When Au migration by the interstitial mechanism in WN [Pm-3m] is calculated with r2SCAN, the Bader charge on Au at the saddle point is -0.03 e, the transition-state gold magnetic moment is 0.0 Bohr magnetons, the saddle-point relaxation volume is 17.2 Å3, the shortest Au–N separation in the transition-state geometry is 2.24 Å and the shortest Au–W separation in the transition-state geometry is 2.60 Å. We ran PBEsol on r²SCAN+rVV10 geometries on a free-standing (110) film of 5 cation layers cut from polar orthorhombic (Pmn21) HfO2 (indexed on a 3.4 × 5.1 × 3.8 Å cell, with 1 HF taken up on each face per 47 Å² cell) (remark: not checked against measurements; sensitive to the arrangement of H) and found that its magnitude of the vacuum-level step across the film is 0.00 eV.